compound  system  theory  remark  result
clean m-ZrO$_{2}$($\bar{1}$11)  surface Zr atom (bonded to 6 O, and to N of the adsorbate; 0.9 Å below the adsorbate-free surface's top heavy atom; one of 3 alike) beside reacted Zr(NMe2)4 (split into C6H18N3Zr (on O and Zr) and C2H6N (on Zr)), adsorbate coverage of 0.75 per nm²  r2SCAN+rVV10  other products may be lower  shortest Zr–O bond length 2.05 Å; d$_{max}$(Zr–O) 2.34 Å; length of the Zr-N bond to the adsorbed species 2.32 Å
aluminum substituting for indium near the interface of amorphous Al$_{2}$O$_{3}$ on amorphous In$_{3}$GaZn$_{2}$O$_{8}$  d$_{int}$ = 6.6 Å (in a-In$_{3}$GaZn$_{2}$O$_{8}$, from interface #1)  HISS  one site in one model; shallow levels aren't counted  only stable charge state within the gap of amorphous In$_{3}$GaZn$_{2}$O$_{8}$ 0.00 e
bond-breaking step C$_{2}$H$_{4}$* → CH$_{2}$CH* + hydrogen adatom on rhodium (111) with a preadsorbed CH density of 4.0 nm⁻²  slab area 1.01 × 10⁻¹⁴ cm² per cell  harmonic transition-state theory on RPBE//rev-vdW-DF2  -  base-10 logarithm of the forward reaction rate constant in s⁻¹ at 200 °C 8.7; base-10 logarithm of the forward reaction rate constant in s⁻¹ at 300 °C 9.3; base-10 logarithm of the forward reaction rate constant in s⁻¹ at 400 °C 9.7; common logarithm of the rate constant of the back reaction in s⁻¹ per site, at 300 °C and unit coverages 9.4
Fe(acac)3 adsorbed on bare Cu(111)  molecular adsorption, coverage 0.67 nm⁻²  r2SCAN+rVV10  partly dissociated, with a bond stretched by over 18%  adsorbate charge state from Bader charge analysis (net charge, electron gain negative) -0.72 e; ΔΦ -1.43 eV; absolute net spin population of the adsorbate from Hirshfeld analysis 3.96 Bohr magnetons
AlMe2Cl adsorbed on a free monolayer of WSe2  molecular adsorption, coverage 0.66 nm⁻²  rev-vdW-DF2//r2SCAN+rVV10  not checked against measurements; counts from the monomer, though the vapour can be largely dimers  adsorption energy (negative if bound) -0.52 eV
scandium-doped wurtzite GaN (37.5% of cation sites)  fully relaxed, single Ga$_{30}$Sc$_{18}$N$_{48}$ SQS, single domain  r2SCAN+rVV10  -  frozen-ion piezoelectric stress coefficient e33 -0.88 C m⁻²; ion-relaxation contribution to e33 2.72 C m⁻²; unrelaxed-ion elastic constant C33 347 GPa
amorphous Ga$_{2}$O$_{3}$  Ga atom (bonded to 5 O at 1.88 to 1.99 Å), undefected host, quenched structure no. 4  r2SCAN  such values missed their lab check; a learned potential made the glass  ⁷¹Ga quadrupolar coupling constant C_Q 14.8 MHz; quadrupolar asymmetry parameter η$_{Q}$ 0.20
6-atom Sn cluster on α-SiO$_{2}$(101) (cristobalite) with a surface F density of 4.9 nm⁻²  prior to any reaction with the substrate  HSE06+D3(BJ)//r2SCAN+rVV10  the same calculation in r2SCAN+rVV10 missed its lab check; the flat form isn't level  energy of the heaped or upright form less the flat-lying form -1.49 eV
gas-phase ion-pair formation e⁻ + MoO2Cl2(py) → MoO2Cl2⁻ + pyridine⁺ + e⁻  py: pyridine  r2SCAN-D4//ωB97X-D3(BJ)  not checked against measurements  thermochemical threshold E$_{th}$(0 K) 7.20 eV
interstitial H in amorphous In-Ga-Zn oxide (In:Ga:Zn = 5:1:6)  162-atom sample no. 7  HSE06 (relaxed in HSE06) + transition-state theory with r2SCAN prefactors  a learned potential made the glass; the activation energy is too high, to judge by measurements  E$_{a}$(D) of the defect (q = +1, 100–400 °C) 1.10 eV; log10 of the pre-exponential factor of the diffusion coefficient in cm²/s, q = +1, from 100 to 400 °C -1.5
bare Mo(110) slab  N atom (in C5H15N2Si; bonded to 2 C and Si, and to Mo of the surface) of reacted SiMe2(NMe2)2 (split into C5H15N2Si (on Mo) and CH3 (on Mo)), adsorbate coverage of 0.89 per nm²  r2SCAN ΔSCF on r2SCAN+rVV10 geometries  not checked against measurements; other products may be lower  N 1s core-electron binding energy shift (ΔCEBE) from N attached to 2 C and one Si in an isolated SiMe2(NMe2)2 molecule after adding the work function of the surface without adsorbate 0.09 eV; initial-state part of the N 1s shift (relative to N bonded to 2 C and Si in gaseous SiMe2(NMe2)2, after adding the adsorbate-free surface's work function) 2.69 eV; final-state (screening) part of the N 1s shift (relative to N bonded to 2 C and Si in gaseous SiMe2(NMe2)2, after adding the adsorbate-free surface's work function) -2.60 eV
cyclo[CH$_{2}$CH$_{2}$CH$_{2}$CH$_{2}$CH$_{2}$CH$_{2}$]* on Ru/Si-terminated CsCl-type RuSi(110)  -  rev-vdW-DF2  this method missed its lab check  adsorption energy E$_{ads}$ (negative = bound) -0.56 eV; formation energy relative to CH$_{4}$(g) and H$_{2}$(g) 3.25 eV